Calculated properties

Calculations on AuVTi<sub>2</sub> [P4/mmm] with DFT-PBEsol (remark: without LO-TO splitting) yield a highest phonon wavenumber at q = 0 (without LO–TO splitting) of 277 cm⁻¹.
With DFT-PBEsol, we obtain for In<sub>2</sub>GeI<sub>4</sub> [C2/m] (remark: doubtful) an orientationally averaged electronic relative permittivity ε<sub>r</sub>,∞ of 9.957 and a mean long-wavelength refractive index of 3.155.